formula, space group, case, method, remark, result
Mg5Ag4Ga2, Pbam, -, r2SCAN, -, net magnetic moment 0.00 μB/atom
TaAlCd2O6, No. 14, -, r2SCAN, -, shear modulus 103 GPa; Young's modulus 267 GPa
Ni2Cu3SbO6, No. 12, -, r2SCAN+U, -, formation energy -1.16 eV/atom
Cd4Ge3SiP8, P-4, -, r2SCAN, -, binding energy of a hydrogen-like acceptor 25.5 meV; orbital radius of a hydrogen-like acceptor 21.4 Å; binding energy of a hydrogen-like donor 11.9 meV; orbital radius of a hydrogen-like donor 46.8 Å; static permittivity that screens a point charge 12.9
wulfenite (lead(II) molybdate), -, (101) facet, r2SCAN, -, surface energy 0.32 J/m2
AlHI2, P21, -, r2SCAN+rVV10, -, volume 32.7 Å³/atom
BeWN2, R3m, (11-20) surface, r2SCAN, -, surface energy 3.14 J/m2
Cd5OS4, No. 119, -, r2SCAN, -, formation energy -0.85 eV/atom
TaCa2Na3O6, No. 70, (103) facet, RPBE, -, adsorption energy of H by RPBE 0.56 eV
Y7TiGeW7O32, No. 1, -, HSE06, -, formation energy -2.64 eV/atom
RhSrGe3, No. 107, (100) facet, r2SCAN, "on (100), next to Rh", barrier to splitting adsorbed H2 in r2SCAN 0.11 eV; transition-state energy for splitting H2 in r2SCAN -0.26 eV; energy of H2's fragments side by side in r2SCAN -0.31 eV
Co16CP15, No. 8, -, PBEsol, -, shear modulus 118 GPa; Young's modulus 300 GPa
HfMgAs2, No. 166, (10-17) facet, PBEsol, -, surface energy 0.79 J/m2
Nb5V13Au9C12, P3m1, -, r2SCAN, -, net magnetic moment 0.00 μB/atom
ZnRhP, No. 62, -, r2SCAN, -, net magnetic moment 0.00 μB/atom
Pt2Ti5B8, No. 47, (001) facet, r2SCAN, -, adsorption energy of H by r2SCAN -0.79 eV; adsorption energy of OH by r2SCAN -0.47 eV; adsorption energy of H less that of OH by r2SCAN -0.31 eV
MoErO4Cl, No. 12, -, HSE06, 4f levels left out, computed band gap 3.74 eV
Hf4CuSe4S4, No. 216, -, r2SCAN, -, density 6.67 g/cm³; energy above competing phases 48 meV/atom; cohesive energy 5.45 eV/atom; states at Fermi level 0.30 per eV per atom
CoMnSb2, No. 164, (10-12) facet, r2SCAN, -, work function 4.62 eV
TiZnAg2S4, No. 82, -, HSE06, -, net magnetic moment 0.00 μB/atom
Ga4Ru3Nb, No. 229, -, r2SCAN, -, shear modulus 59 GPa; Young's modulus 160 GPa
BiLi7S2, No. 12, (310) facet, r2SCAN+rVV10, -, surface energy 0.40 J/m2
IrPtSi, F-43m, -, r2SCAN, -, formation energy -0.74 eV/atom
Zr2Ba2SeS5, No. 26, -, r2SCAN+rVV10, -, net magnetic moment 0.00 μB/atom